DFT results

Within DFT (LDA), a two-dimensional (2D) nanosheet of CdI2-type platinum diselenide (4 layers) (remark: doubtful) is found to have a density of states within about 0.2 eV of the Fermi energy of 0.193 states/eV per atom.

an orthorhombic platinum silicide(001) slab (No. 62) (14.8 Å film) was studied in DFT-PBE, where its density of states within about 0.2 eV of the Fermi energy equals 0.342 states/eV per atom.

Within DFT-PBEsol, an ε-Ag3Sn(100) slab (No. 59) (4.8 Å film) is found to have a density of states within about 0.2 eV of the Fermi energy of 0.466 states/eV per atom.

ThPd2Si2 (I4/mmm) was studied in DFT (LDA), where its density of states within about 0.2 eV of the Fermi energy equals 0.450 states/eV per atom.

a PbSiGe2(010) slab (No. 8) (6.3 Å film) was studied in DFT-PBE, where its density of states within about 0.2 eV of the Fermi energy equals 0.345 states/eV per atom.

HfTe2 (P-3m1) was studied in DFT (LDA), where its density of states within about 0.2 eV of the Fermi energy equals 0.307 states/eV per atom and its mean carrier speed at the Fermi energy equals 5.147 10⁵ m/s.

The (101) surface plane of CuO (cupric oxide) (No. 131) (12.6 Å film) was studied in DFT-PBEsol, where its density of states within about 0.2 eV of the Fermi energy equals 0.595 states/eV per atom.

Within DFT (LDA), a two-dimensional (2D) nanosheet of SnCuO2 (No. 99) (3 layers) (remark: doubtful) is found to have a density of states within about 0.2 eV of the Fermi energy of 0.469 states/eV per atom.

Within DFT-PBE, a CoNiGeSi(110) slab (No. 25) (8.9 Å film) is found to have a density of states within about 0.2 eV of the Fermi energy of 0.653 states/eV per atom.

Within DFT (LDA), a two-dimensional (2D) nanosheet of TiSnSe4 (No. 10) (4 layers) is found to have a density of states within about 0.2 eV of the Fermi energy of 0.289 states/eV per atom.

ZrSnS2Se2 (No. 6) was studied in DFT (LDA), where its density of states within about 0.2 eV of the Fermi energy equals 0.214 states/eV per atom.

Within DFT-PBEsol, LiMgPdHg (No. 216) is found to have a density of states within about 0.2 eV of the Fermi energy of 0.359 states/eV per atom and a mean carrier speed at the Fermi energy of 9.355 10⁵ m/s.

a hexagonal niobium disilicide(0001) slab (6.6 Å film) was studied in DFT-r2SCAN, where its density of states within about 0.2 eV of the Fermi energy equals 0.849 states/eV per atom.

Within revPBE, ScTaB2 (No. 31) is found to have a density of states within about 0.2 eV of the Fermi energy of 0.502 states/eV per atom.

A two-dimensional (2D) nanosheet of WTiMo2Te8 (No. 6) (1 layer) was studied in PBE+D3(BJ), where its density of states within about 0.2 eV of the Fermi energy equals 0.433 states/eV per atom.

a HfMoN2(11-20) slab (No. 187) (7.4 Å film) was studied in DFT-PBE, where its density of states within about 0.2 eV of the Fermi energy equals 0.560 states/eV per atom.

Within DFT (LDA), the (100) surface of FeNiB2 (Pmn21) (6.1 Å film) (remark: doubtful) is found to have a density of states within about 0.2 eV of the Fermi energy of 0.529 states/eV per atom.

Within PW91, a (001) film of YNi (about 11 Å thick) is found to have a density of states within about 0.2 eV of the Fermi energy of 0.633 states/eV per atom.

A (110)-oriented film of SrCaPBr (about 9 Å thick (on the ordered crystal's own axes), with Cd for the outermost Ca) was studied in revPBE, where its density of states within about 0.2 eV of the Fermi energy equals 0.320 states/eV per atom.

Within DFT-PBEsol, the (110) surface of LiRuIn2 (Fm-3m) (6.8 Å film) is found to have a density of states within about 0.2 eV of the Fermi energy of 0.566 states/eV per atom.

AlCu (P-6m2) was studied in DFT (LDA), where its density of states within about 0.2 eV of the Fermi energy equals 0.219 states/eV per atom and its mean carrier speed at the Fermi energy equals 8.216 10⁵ m/s.

a SrCu2Sb2(100) slab (No. 129) (6.8 Å film) was studied in optB88-vdW, where its density of states within about 0.2 eV of the Fermi energy equals 0.419 states/eV per atom.

CoPtSi4 (R-3m) was studied in DFT (LDA), where its density of states within about 0.2 eV of the Fermi energy equals 0.197 states/eV per atom.

a LaSbTe(100) slab (No. 129) (6.5 Å film) was studied in DFT-PBE (remark: doubtful), where its density of states within about 0.2 eV of the Fermi energy equals 0.868 states/eV per atom.